Simulation summary

Q: What does DFT-PBEsol give for Nb3ZrN4 (P-6m2) (remark: without LO-TO splitting)?
A: The top optical phonon is 656 cm-1.

Task: estimate the MACE-MPA-0 (machine-learned potential) result for MoCo2Ag (P4/mmm) (remark: without LO-TO splitting).
Answer: top optical phonon 227 cm-1